CuGe₃As₄ (Pmn2₁) by SCAN+rVV10 -> DOS within ~0.4 eV of E_F 0.346 states/eV per atom
Y₄AsPSe₂ (P2/m) by MS1 -> DOS within ~0.4 eV of E_F 0.307 states/eV per atom
MnAl (Pm3̄m), Co atom occupying an Al lattice site (Co_Al), 1 in every 16 substituted by EV93 -> DOS within ~0.4 eV of E_F 0.772 states/eV per atom, spin polarisation of the electronic states near the Fermi level -25.99 %, total spin moment per cell 48.12 μ_B, largest local spin magnetic moment μ_spin 3.025 μ_B
Ta₂Nb₂W₇Mo (P3m1), Hf atom occupying a Nb lattice site (Hf_Nb) (14-fold site), 1 in every 6 substituted by HSE -> DOS within ~0.4 eV of E_F 0.418 states/eV per atom
Ta₂RuRhCo₂Al₂ (P4̄m2) by GGA-PBEsol -> DOS within ~0.4 eV of E_F 0.698 states/eV per atom, spin polarisation of the electronic states near the Fermi level 16.37 %, largest local spin magnetic moment μ_spin 0.831 μ_B
ZrNb₂VN₄ (Pmm2), Ti atom occupying a Nb lattice site (Ti_Nb) (site 1 of 2), 1 in every 8 substituted by r2SCAN+SOC -> DOS within ~0.4 eV of E_F 0.406 states/eV per atom
γ2-Mn₅Al₈ (R3m) by HISS -> DOS within ~0.4 eV of E_F 0.374 states/eV per atom, spin polarisation of the electronic states near the Fermi level -23.71 %, largest local spin magnetic moment μ_spin 4.238 μ_B
Ba₂GaSn₆ (Fm3̄m) by vdW-DF-cx -> DOS within ~0.4 eV of E_F 0.516 states/eV per atom